Calculated properties

Li5Fe2C2O14P2 (P1, no. 1) / r²SCAN+U / total magnetic moment per atom: 0.0 μ_B/atom
C20H16CoN6O10 (P-1) / r²SCAN+rVV10 / total magnetic moment per atom: 0.1 μ_B/atom
PuMgPb2O6 (P21/c, no. 14) / r²SCAN+U / total magnetic moment per atom: 0.2 μ_B/atom
NbIr2Ba3O9 (P63/mmc, no. 194) / r2SCAN / total magnetic moment per atom: 0.0 μ_B/atom